{"formula": "RbNaS (rubidium sodium sulfide)", "sg": "P4/nmm, no. 129", "case": "Rb-on-Na antisite defect, defect formation energy minimized over growth conditions", "xc": "r2SCAN+rVV10 with HSE06 band edges", "formation energy (EF = Eg/2) [eV]": 0.84}
{"formula": "baddeleyite-type HfO2", "case": "S-for-O substitution adjacent to interstitial O", "xc": "HSE06", "remark": "S_O–O_i(+2) has rearranged away from the named sites", "binding energy of the complex for (S_O–O_i)²⁺ from S_O²⁺ + O_i⁰ (positive = bound) [eV]": 3.78}
{"formula": "Zr-Ti-Ga compound Zr3Ti2Ga3", "sg": "P6_3/mcm, no. 193", "case": "dilute Nb impurity", "xc": "r2SCAN", "remark": "it replaces Ti; with a chemical potential of -0.19 eV for the replaced atom", "impurity solution energy relative to its pure element [eV]": -0.03}
{"formula": "orthorhombic BiSbSe3", "sg": "Pnma", "case": "Se on Bi's site", "xc": "r2SCAN+rVV10 with HSE06 band edges", "zero-phonon line for hole capture in charge state 0 [eV]": 0.82, "structural relaxation energy after a defect of charge 0 captures a hole [eV]": 0.53, "average phonon energy ⟨ħω⟩ for hole trapping at a defect of charge 0 [meV]": 9, "lower limit of the Huang-Rhys parameter for hole capture at q = 0": 60.0, "classical activation barrier to radiationless hole capture at a centre of charge 0 [eV]": 0.04}